{"formula": "LiInO", "sg": "P4/mmm, No. 123", "case": "neutral antisite indium on the lithium sublattice (In_Li), 24-site supercell", "xc": "PBEsol", "electronic density of states near the Fermi level (within about 0.4 eV) [states/eV per atom]": 0.152}
{"formula": "SnAg₃", "sg": "P6̄m2, No. 187", "case": "bismuth atom occupying a tin lattice site (Bi_Sn), x_Bi = 25%", "xc": "PBEsol", "electronic density of states near the Fermi level (within about 0.4 eV) [states/eV per atom]": 0.305}
{"formula": "Hf4CN3", "sg": "Cmmm", "case": "neutral Hf vacancy (next to 1 C and 5 N), 32-atom cell", "xc": "PBEsol", "electronic density of states near the Fermi level (within about 0.4 eV) [states/eV per atom]": 0.210}
{"formula": "TaNbSi₂", "sg": "Pmm2, No. 25", "xc": "LAK", "electronic density of states near the Fermi level (within about 0.4 eV) [states/eV per atom]": 0.398}
{"formula": "β-AuTi₃", "sg": "Pm3̄n, No. 223", "case": "hafnium atom occupying a titanium lattice site (Hf_Ti), x_Hf = 4.17%", "xc": "rev-vdW-DF2", "electronic density of states near the Fermi level (within about 0.4 eV) [states/eV per atom]": 1.112}
{"formula": "Ti3Rh5", "sg": "Pbam", "case": "Hf substituting for Ti (12-fold site), 16.7% Hf", "xc": "PBEsol", "electronic density of states near the Fermi level (within about 0.4 eV) [states/eV per atom]": 0.530}
{"formula": "EuGaAl2As", "sg": "P3m1", "case": "Fe substituting for Al (7-fold site), 1 in 12", "xc": "PBEsol", "remark": "doubtful", "electronic density of states near the Fermi level (within about 0.4 eV) [states/eV per atom]": 0.929, "electron spin polarization in an energy window around E_F [%]": 51.34}
{"formula": "NiZnSb", "sg": "F-43m", "case": "Ag substituting for Ni, 1 in 8", "xc": "PBEsol", "electronic density of states near the Fermi level (within about 0.4 eV) [states/eV per atom]": 0.341}
{"formula": "Ru₃LaSi₂", "sg": "P6/mmm, No. 191", "xc": "PW91", "electronic density of states near the Fermi level (within about 0.4 eV) [states/eV per atom]": 0.861}
{"formula": "Ge₂Si₃C₃Sn₂", "sg": "P3m1, No. 156", "case": "phosphorus atom occupying a carbon lattice site (P_C) (site 1 of 3), 1 out of 9", "xc": "PBE", "electronic density of states near the Fermi level (within about 0.4 eV) [states/eV per atom]": 0.124}
{"formula": "MoWGe₂Si₂", "sg": "Amm2, No. 38", "xc": "AM05", "electronic density of states near the Fermi level (within about 0.4 eV) [states/eV per atom]": 0.199}
{"formula": "Ni₂ScSi₂", "sg": "I4/mmm, No. 139", "case": "neutral scandium vacancy (V_Sc), 25-site supercell", "xc": "PBE", "electronic density of states near the Fermi level (within about 0.4 eV) [states/eV per atom]": 0.673}